{"compound": "SnSi3C", "space_group": "Cm", "system": "neutral Si vacancy (site 4 of 6), 30-atom cell, from the pure elements", "method": "MACE-MPA-0 (machine-learned potential)", "energy of formation [eV]": -1.0}
{"compound": "Pb2Cd2S3Te", "space_group": "Cm", "system": "(010) facet, 4.1 Å film", "method": "DFT (r2SCAN)", "CBM depth below vacuum [eV]": 2.8}
{"compound": "MgIn4Ga4", "space_group": "I4/mmm", "system": "neutral hydrogen at an interstitial site (H_i), 27-atom cell, from the pure elements", "method": "DFT (LDA)", "remark": "doubtful: it includes the strain energy of another functional's geometry", "energy of formation [eV]": 0.9}
{"compound": "Co2CuSn4", "space_group": "R-3m", "system": "(0001) surface, 8.7 Å film", "method": "HSE03", "electronic density of states near the Fermi level (within about 0.2 eV) [states/eV per atom]": 0.428}
{"compound": "MnFeZrSi2", "space_group": "I-4m2", "system": "zirconium-site molybdenum (MoZr), 1 in 5", "method": "DFT-PBEsol", "substitution energy [eV]": 2.8}
{"compound": "ScFe4Ga4Al4", "space_group": "I4/mmm", "system": "neutral Fe-on-Ga antisite, 26-atom cell", "method": "DFT (r2SCAN)", "electronic density of states near the Fermi level (within about 0.4 eV) [states/eV per atom]": 0.480, "spin polarisation near the Fermi level [%]": -29.22, "net magnetic moment of the simulation cell (spin only) [Bohr magnetons]": 18.7, "maximum site-projected spin moment [Bohr magnetons]": 2.994}
{"compound": "Y4PSe2S", "space_group": "P2/m", "system": "Cl substituting for S, 1 in 4", "method": "DFT (r2SCAN)", "substitution energy [eV]": 1.8}
{"compound": "La2Rh2In", "space_group": "P4/mbm", "method": "HSE12", "remark": "doubtful", "electronic density of states near the Fermi level (within about 0.2 eV) [states/eV per atom]": 0.392}